Formula	Symmetry	Case	Theory	Result
PbAc2Se	No. 63	-	r2SCAN	spread of the superconducting gap over the Fermi surface in r2SCAN 67 %; coherence length without defects in r2SCAN 163 nm; London penetration depth without defects in r2SCAN 99 nm; product of λ and the phonons' mean square energy 53 meV²; logarithmic mean energy of the phonons that couple in r2SCAN 7.5 meV
GaSbS	No. 62	-	HSE06	calculated least direct gap 1.66 eV
BiBO (BiB3O6)	No. 29	-	MPB, on r²SCAN with the gap of HSE06	shortest wavelength at which a waveguide's dispersion is anomalous 582 nm
MoLiO2	No. 2	-	HSE06	formation energy -1.96 eV/atom
GeV2O4	No. 227	temperature: 300	r²SCAN+U	share of the heat-carrying phonons' scattering that is by four-phonon collisions at 300 K by the Boltzmann equation in r2SCAN+U 2.3 %; free path beyond which half of the heat is carried at 300 K by the Boltzmann equation in r2SCAN+U 134.7 nm; rise in the lattice thermal conductivity in r2SCAN+U at 300 K with one isotope of each element 2.5 %
ZnLi10P4	No. 215	-	r2SCAN	magnetic moment 0.00 μB/atom
X2-yttrium monosilicate	-	-	r2SCAN	magnetic moment 0.00 μB/atom
AlTi2O	No. 194	-	r²SCAN+rVV10	shear modulus 111 GPa; Young's modulus 273 GPa
AlCa2O4	No. 139	-	r2SCAN	shear modulus 67 GPa; Young's modulus 175 GPa
Fe2NaCsSi2O8	No. 4	-	r²SCAN+U+rVV10	density 3.69 g/cm³; energy above competing phases 41 meV/atom
CoPN2	Fdd2	-	r2SCAN	formation energy -0.19 eV/atom
Sc3Hf2TaB12	P6/mmm	-	r2SCAN	formation energy -0.99 eV/atom
BiHgSrNa	No. 131	temperature: 300, bands: hse06, carriers: holes, doping: 19	strained cells' levels (r²SCAN, without spin-orbit coupling)	holes' deformation potential 2.5 eV
NiZnAl4	P4/nbm	spin-orbit: if heavy	r2SCAN	resistivity at 300 K of a square wire 8 nm wide in r2SCAN, with any correction for spin-orbit coupling 20.3 μΩ cm
InCoMg	No. 131	-	r2SCAN	formation energy 0.01 eV/atom
(11-1)-oriented BiMg2KSe surface	No. 10	-	r²SCAN+rVV10	ionization potential 3.91 eV
Y3AgCuAuTe6	P3	temperature: 900, bands: hse06, carriers: holes, doping: 19	r²SCAN's bands fitted to HSE06's (with spin-orbit coupling)	band gap of the bands used, in HSE06 with spin-orbit coupling 1.22 eV
Sc2WOs3	P63/mmc	-	anisotropic Eliashberg theory in r²SCAN	superconducting temperature by anisotropic Eliashberg theory in r2SCAN 7.3 K
(11-20)-oriented SnHgEr surface	No. 194	-	r2SCAN	work function 4.47 eV
Nb2Ba4RaO9	No. 107	-	r2SCAN	formation energy -2.96 eV/atom
BaSb2B2O7	No. 155	-	r²SCAN+rVV10	density 5.25 g/cm³; energy above competing phases 12 meV/atom; cohesive energy 5.68 eV/atom
Sc4Ga4Ti7GeNb4Sb4O48	Cm	-	Meep, on r²SCAN with the gap of HSE06	wire-grid extinction ratio at 193 nm 47.4 dB
Tl2Hg3S4	C2/c	-	r²SCAN+rVV10	magnetic moment 0.00 μB/atom
CrMo2Si2B6P12	No. 5	-	HSE06	calculated least direct gap 0.37 eV; density 3.42 g/cm³; energy above competing phases 304 meV/atom